[CCSD(T)//ωB97X-D3(BJ)] the gas-phase dissociative electron attachment e⁻ + CF3CHFCHF2 → CF3CHF⁻ + CHF2, parent molecule: 1,1,1,2,3,3-hexafluoropropane (remark: not checked against measurements): thermodynamic threshold (T = 0 K) = 2.46 eV
[B2GP-PLYP-D3(BJ)//ωB97X-D3(BJ)] the gas-phase dissociative ionization e⁻ + RuCpMe(CO)2 → RuMe(CO)2⁺ + Cp + 2 e⁻ (remark: not checked against measurements): thermodynamic threshold (T = 0 K) = 11.77 eV
[optB86b-vdW on r2SCAN geometries] Mo2N (I41/amd), Mo migration by the vacancy mechanism, self-diffusion, rich limits set by the pure elements or spontaneous vacancies, ignoring other compounds (remark: the same calculation in r2SCAN missed its lab check; the host's order may not be its lowest; the perfect host can distort, which makes this less sure; a lower path may be missing; diffusion in real samples may be far faster): Q with thermal equilibrium vacancies (Mo-rich limit) = 2.81 eV, Q with thermal equilibrium vacancies (N-rich limit) = 2.55 eV
[HSE06 (partly with r2SCAN force constants) + T-matrix and Boltzmann transport] rhombohedral GaInZnO4 (R3m, rhombohedral), substitutional boron impurity at the gallium site (B_Ga), ordered model, charge +2, B relaxed off the site, no free-carrier scattering, 1e20 defects/cm³ (remark: the same calculation in r2SCAN missed its lab check on dopants that give free carriers; the real, disordered material conducts heat much less well): mean rate of pure mass-difference scattering of phonons by defects at 0.5 THz = 0.0037 ns⁻¹, mean rate of pure mass-difference scattering of phonons by defects at 1 THz = 0.056 ns⁻¹, mean rate of pure mass-difference scattering of phonons by defects at 1.5 THz = 0.27 ns⁻¹, mean rate of pure mass-difference scattering of phonons by defects at 2 THz = 0.75 ns⁻¹, mean rate of pure mass-difference scattering of phonons by defects at 3 THz = 1.1 ns⁻¹, mean rate of pure mass-difference scattering of phonons by defects at 4 THz = 3.9 ns⁻¹